Calculated properties

Compound	Case	Method	Remark	Result
thermal atomic layer deposition of CoSi<sub>2</sub> on the Co/Si-terminated CoSi<sub>2</sub>(110) surface with CoCl<sub>2</sub>(tmeda), SiHCl<sub>3</sub> and H<sub>2</sub> dosed in that order	doses: 10 Pa for 2 s then 100 Pa for 10 s then 100 Pa for 10 s, with 5 s purges, tmeda: tetramethylethylenediamine	a mean-field microkinetic model on optB88-vdW//rev-vdW-DF2 (worse than guessing on published processes)	this model missed its lab check; growth from the precursor alone may be false; the model has no sink for the precursor's carbon, so any that stays limits growth; some by-products' volatility is assumed; self-limited growth, off the film's composition; the amount may depend on the film's assumed reach	net Co gain per ALD cycle at a substrate temperature of 300 °C 10 atoms/nm²; net Si gain per ALD cycle at a substrate temperature of 300 °C 11 atoms/nm²; net Co gain per ALD cycle at a substrate temperature of 400 °C 8.6 atoms/nm²; net Si gain per ALD cycle at a substrate temperature of 400 °C 8.2 atoms/nm²
thermal ALD of Co on Co(0001) from Co(iPr-amd)2, then H<sub>2</sub>O<sub>2</sub>	doses: 10 Pa for 2 s then 100 Pa for 10 s, with 5 s purges, iPr-amd: N,N'-diisopropylacetamidinate	a mean-field microkinetic model on rev-vdW-DF2 (worse than guessing on published processes)	this model missed its lab check; may miss an oxide, with no Hubbard U; the precursor already loosens a ligand as it lands; the model has no sink for the precursor's carbon, so any that stays limits growth; saturation is unsure, as dense layers rebuild the surface; no growth of Co, with solid C favoured; that may be false, as this functional puts deposition too far uphill	net Co gain per ALD cycle at a substrate temperature of 100 °C 0.00 atoms/nm²; net Co gain per ALD cycle at a substrate temperature of 200 °C 0.00 atoms/nm²